Calculated properties

compound	space group	method	remark	mixing energy relative to Ce3GaN and Ce3GaO in the Pm-3m structure [meV/atom]
cubic Ce6Ga2ON	Fm-3m, #225	MS-PBEl	doubtful: it includes the strain energy of another functional's geometry	-11.18